Calculated properties

Zn₂ScGa₃O₈ in R-3m, No. 166
functional: DFT-PBEsol
calculated band gap: 2.56 eV

Al3BP4 in P-4m2
functional: TM
calculated smallest direct gap: 0.952 eV